Computed values

When ordered WS0.75Te1.25 (Pm) (-1% uniaxial strain along [010]) is calculated with vdW-DF-cx, the electronic density of states near the Fermi level (within about 0.4 eV) is 0.282 states/eV per atom.
We ran r2SCAN meta-GGA on perovskite KCoF3 (Pm-3m) and found that its total magnetic moment per atom is 0.00 μB per atom.
We ran DFT (PBE) on ordered AlP0.875As0.125 (R3m) (+1.5% biaxial strain in the (0001) plane, other dimensions held) and found that its CBM effective mass is 0.34 mₑ.
When ordered Sn0.5Ge0.5Se (Pmn21) (+1.6% biaxial strain in the (010) plane) is calculated with GW (G0W0@PBE), the calculated band gap is 0.89 eV.
When Ga3Al3As5Bi (P3m1) is calculated with PET-OMat-S (machine-learned potential), the incompressibility is 56 GPa.
When Co4CrSbO8 (C2/m) is calculated with PBE+U, the volume per atom is 11.4 Å^3/atom.
We ran DFT (PBEsol) on ordered Mg2Ge0.5Si0.5O4 (P3m1) (-0.8% uniaxial strain along [0001]) and found that its directional harmonic mean hole mass ⟨1/m_h*⟩⁻¹ is 3.443 mₑ, its strain energy is 0.705 meV per atom and its uniaxial stress (+ tensile, − compressive) is -2.403 GPa.
When ZrSiC2 (P3m1) (P3m1 order with 25% unlike pairs) is calculated with DFT (PBE), the energy relative to the P63mc ordering is -64.94 meV per atom.
When a 2D slab of NbMoSe4 (+1.6% biaxial strain in its plane) is calculated with DFT (PBE), the WF is 5.52 eV.
We ran LDA (VWN) on TiTaSiGe (Pmmm) (-1% biaxial strain in the (010) plane) and found that its electronic density of states near the Fermi level (within about 0.2 eV) is 0.474 states/eV per atom.
We ran MACE-MPA-0 (machine-learned potential) on Ga3ScO6 (R3) and found that its elastic stiffness constant C44 is 66.57 GPa, its Poisson's ratio from the Hill-averaged bulk and shear moduli is 0.319, its longitudinal sound velocity v_l (polycrystalline) is 7.113 km s⁻¹, its polycrystalline shear wave velocity is 3.669 km s⁻¹ and its Debye characteristic temperature from elastic data is 558.9 K.
When Sc4AsN3 (Cm) is calculated with DFT-LDA (remark: without LO-TO splitting), the top zone-centre optical mode is 605 1/cm.